MgCu2AlSi3AsP8 (P-4), neutral Cu vacancy by DFT (r2SCAN) => change in net spin moment caused by a single vacancy 0.00 Bohr magnetons
Sn2O3 (Iba2) by hybrid DFT (HSE06) => calculated direct gap E$_g$^dir 2.53 eV, bandgap calculated with spin–orbit coupling (SOC) 2.29 eV
La2Cu2O5 (Pm) by r²SCAN+U => net spin moment 0.00 Bohr magnetons per atom
AlSc$_2$Si$_2$ (P4/mbm), (310) slab by DFT (r2SCAN) => work function 3.90 eV
NaSiBO$_4$ (Cc), element: Na by DFT (r2SCAN) => sodium binding energy (weakest-bound atom) 5.27 eV, deintercalation potential of the least strongly bound Na atom 5.27 V, partial atomic volume of the most easily extracted sodium atom -0.8 Å³, change in net cell magnetisation due to a single neutral Na vacancy 1 Bohr magnetons, voltage for removal of the first Na atom 5.27 V
SnTiTe (P4/nmm) by DFT (r2SCAN) => shear modulus of elasticity 53 GPa, Young's modulus 131 GPa
Sr$_3$As$_8$Te$_3$ (Pmn2$_1$), neutral Sr vacancy (V$_\text{Sr}$), Sr-rich by r²SCAN+rVV10 => E$_{form}$ 5.71 eV
Ge$_9$Se$_2$ (P$\bar{3}$m1) by DD-r²SCANH with spin-orbit coupling => DD-r2SCANH minimum direct gap minus fundamental gap 0.05 eV
Ag$_3$SbO$_4$ (P4$_1$), NM calculation by DFT (r2SCAN) => average volume per atom 13.9 A^3/atom
W$_{10}$Ba$_{13}$O$_{39}$ (R$\bar{3}$m) by DFT (r2SCAN) (remark: the magnetic order is undecided) => max. atomic moment 0.41 Bohr magnetons, magnetic polarization J 0.01 T, absolute spin polarisation at the Fermi level 2 %, energy of the lowest non-ferromagnetic order relative to the ferromagnetic state -3 meV per magnetic atom
Ni(NO3)2 (P-1) by r²SCAN+U+rVV10 => shear modulus of elasticity 18 GPa, Young's modulus 41 GPa
CoGeTeO6 (Cm) by r²SCAN+U => shear modulus of elasticity 103 GPa, Young's modulus 263 GPa
Zn$_3$MgTe$_4$ (P$\bar{4}$3m) by DFT (r2SCAN) => average volume per atom 29.9 A^3/atom
Mo$_3$Hf$_{13}$N$_{16}$ (R3m) by DFT (r2SCAN) => net spin moment 0.00 Bohr magnetons per atom
ZnMgAs$_2$ (P2$_1$/c) by r²SCAN+rVV10 => net spin moment 0.00 Bohr magnetons per atom
SnCaTeO$_6$ (P312) by r²SCAN+rVV10 => average volume per atom 13.3 A^3/atom